DFT results

TM run on LaPd4Al (space group Cmmm) finished: density of states within about 0.4 eV of the Fermi energy = 0.370 states/eV per atom
PBEsol run on C14 TaCo2, tin incorporated on the cobalt sublattice (SnCo) (site 2 of 2), 1-in-24 replacement finished: density of states within about 0.4 eV of the Fermi energy = 1.341 states/eV per atom, net spin magnetic moment per cell = 0.000 Bohr magnetons, maximum site-projected spin moment = 0.000 Bohr magnetons
rVV10 run on monoclinic Pt2Se3Te (space group Pm, No. 6), neutral selenium-site vacancy (VSe) (site 3 of 3), 24-atom host supercell finished: density of states within about 0.4 eV of the Fermi energy = 0.397 states/eV per atom
PBEsol run on monoclinic CoNi3Cu3 (space group Cm, No. 8) finished: density of states within about 0.4 eV of the Fermi energy = 0.993 states/eV per atom, spin polarisation in the vicinity of the Fermi level = -51.88 %, maximum site-projected spin moment = 1.623 Bohr magnetons
HSE06 run on triclinic Ga7AlN5As3 (space group P1, No. 1), cadmium incorporated on the gallium sublattice (CdGa) (site 7 of 7), 1-in-14 replacement finished: density of states within about 0.4 eV of the Fermi energy = 0.055 states/eV per atom
optB88-vdW run on TaW3S8 (space group Imm2), neutral W vacancy (site 2 of 2), 24-atom cell finished: density of states within about 0.4 eV of the Fermi energy = 0.230 states/eV per atom
r²SCAN run on cubic Ga4PBi3 (space group P-43m, No. 215) finished: density of states within about 0.4 eV of the Fermi energy = 0.081 states/eV per atom, Voigt–Reuss–Hill shear modulus = 28.38 GPa, modulus of elasticity (Hill average) = 71.59 GPa, C11 = 77.59 GPa, C12 = 36.18 GPa, C44 = 35.06 GPa
MS1 run on orthorhombic Mn2Co5Ni (space group Cmmm, No. 65), zinc incorporated on the manganese sublattice (ZnMn), 1-in-8 replacement finished: density of states within about 0.4 eV of the Fermi energy = 0.843 states/eV per atom, spin polarisation in the vicinity of the Fermi level = -11.55 %, net spin magnetic moment per cell = 57.26 Bohr magnetons, maximum site-projected spin moment = 3.209 Bohr magnetons
r²SCAN run on orthorhombic Ti3SiC (space group Cmcm, No. 63), molybdenum incorporated on the titanium sublattice (MoTi) (14-fold site), 1-in-18 replacement finished: density of states within about 0.4 eV of the Fermi energy = 0.527 states/eV per atom
HSE06 run on Hf3FeN (space group Cmcm) finished: density of states within about 0.4 eV of the Fermi energy = 0.342 states/eV per atom
optB86b-vdW run on tetragonal Sr2Pt4Zn3In (space group P-4m2, No. 115) finished: density of states within about 0.4 eV of the Fermi energy = 0.360 states/eV per atom
MS1 run on delta-AuSn, silicon incorporated on the tin sublattice (SiSn), 4.17% Si-doped (remark: doubtful) finished: density of states within about 0.4 eV of the Fermi energy = 0.413 states/eV per atom
WC run on Ti6ZnAs2 (space group P31m), neutral As vacancy, 54-atom cell finished: density of states within about 0.4 eV of the Fermi energy = 0.906 states/eV per atom
LDA run on TaW3S5Te3 (space group Pm) finished: density of states within about 0.4 eV of the Fermi energy = 0.365 states/eV per atom
AM05 run on YbCu4In (space group F-43m) finished: density of states within about 0.4 eV of the Fermi energy = 0.461 states/eV per atom
r²SCAN+SOC run on monoclinic ZrCu6Ga6 (space group C2/m, No. 12), neutral copper-on-gallium antisite (CuGa) (site 3 of 3), 26-atom host supercell finished: density of states within about 0.4 eV of the Fermi energy = 0.277 states/eV per atom
r²SCAN+rVV10 run on tetragonal Sr2Pt4CuAl3 (space group P-4m2, No. 115), lithium incorporated on the copper sublattice (LiCu), 1-in-4 replacement finished: density of states within about 0.4 eV of the Fermi energy = 0.421 states/eV per atom
HSE06 run on WIr3 (space group Pm-3m) finished: density of states within about 0.4 eV of the Fermi energy = 0.571 states/eV per atom
r²SCAN run on A15 V3Ge (space group Pm-3n, No. 223), molybdenum incorporated on the vanadium sublattice (Mo_{V}), 16.7% Mo-doped finished: density of states within about 0.4 eV of the Fermi energy = 1.024 states/eV per atom
r²SCAN run on D022 VPt3 (space group I4/mmm), Pd substituting for Pt (site 1 of 2), 1 in 24 finished: density of states within about 0.4 eV of the Fermi energy = 0.844 states/eV per atom, spin polarisation in the vicinity of the Fermi level = 36.68 %, net spin magnetic moment per cell = 8.209 Bohr magnetons, maximum site-projected spin moment = 1.364 Bohr magnetons
TM run on orthorhombic CuCoNiS4 (space group Imma, No. 74), neutral copper-site vacancy (VCu), 28-atom host supercell finished: density of states within about 0.4 eV of the Fermi energy = 0.420 states/eV per atom
HSE06 run on A15 Nb3Ir, rhodium incorporated on the niobium sublattice (RhNb), 1-in-24 replacement finished: density of states within about 0.4 eV of the Fermi energy = 0.503 states/eV per atom
r²SCAN+rVV10 run on BiSb2GaTe6 (space group P1) (remark: doubtful: the cell's symmetry or starting geometry may have kept it from a lower structure) finished: density of states within about 0.4 eV of the Fermi energy = 0.176 states/eV per atom
PBEsol run on Cu2Al3 (space group C2/m) finished: density of states within about 0.4 eV of the Fermi energy = 0.307 states/eV per atom
OFR2 run on rhombohedral Sc4PdAu2Ga (space group R-3m, No. 166), indium incorporated on the gallium sublattice (InGa), 1-in-4 replacement finished: density of states within about 0.4 eV of the Fermi energy = 0.699 states/eV per atom
r²SCAN run on TiCu6Al (space group Pmm2), Si substituting for Al, 1 in 4 finished: density of states within about 0.4 eV of the Fermi energy = 0.435 states/eV per atom
MS-PBEl run on monoclinic NiB (nickel monoboride) (space group C2/c, No. 15) finished: density of states within about 0.4 eV of the Fermi energy = 0.458 states/eV per atom
r²SCAN+SOC run on hexagonal Hf5ZnSb3 (space group P6_3/mcm, No. 193) finished: density of states within about 0.4 eV of the Fermi energy = 0.425 states/eV per atom
r²SCAN run on cubic MgTiNi4 (space group F-43m, No. 216), cobalt incorporated on the nickel sublattice (CoNi), 1-in-16 replacement finished: density of states within about 0.4 eV of the Fermi energy = 0.815 states/eV per atom
PBEsol run on hexagonal Hf5Sn3 (space group P6_3/mcm, No. 193), neutral interstitial boron (B_{i}), 32-atom host supercell finished: density of states within about 0.4 eV of the Fermi energy = 0.568 states/eV per atom
r²SCAN+SOC run on triclinic Ba2Al3 (space group P-1, No. 2), tin incorporated on the aluminum sublattice (SnAl) (site 1 of 2), 1-in-18 replacement finished: density of states within about 0.4 eV of the Fermi energy = 0.547 states/eV per atom
GFN1-xTB (tight binding) run on orthorhombic Zr8Se3S (space group Imm2, No. 44) finished: density of states within about 0.4 eV of the Fermi energy = 2.953 states/eV per atom